DFT results

| crystal | space group | theory | V/N [Å^3/atom] |
|---|---|---|---|
| Co2WSi2 | I4/mmm | r2SCAN | 12.1 |
| Ti5Ge | Cmmm, No. 65 | PBEsol | 15.9 |